V_{Ca}⁰ (next to 3 Ca, 1 La and 12 Ni) in Ni8LaCa3 in No. 160 (36-site supercell) was studied in PBEsol, where its near-Fermi-level density of states (DOS, window half-width ≈ 0.4 eV) equals 0.805 states/eV per atom.

Al substituting for Ga in Ca2IrGaO6 in C2/m (1 in 4) was studied in PBEsol, where its near-Fermi-level density of states (DOS, window half-width ≈ 0.4 eV) equals 0.476 states/eV per atom, its spin polarization around the Fermi energy equals -24.47 %, its total magnetic moment per cell equals 6.49 Bohr magnetons and its largest atomic spin magnetic moment equals 0.734 Bohr magnetons.

SnRh2Y in No. 123 was studied in PBEsol, where its near-Fermi-level density of states (DOS, window half-width ≈ 0.4 eV) equals 0.594 states/eV per atom.

Within GAM, Au substituting for Pt (site 1 of 2) in D024 TiPt3 in P63/mmc (1 in 24) is found to have a near-Fermi-level density of states (DOS, window half-width ≈ 0.4 eV) of 0.581 states/eV per atom.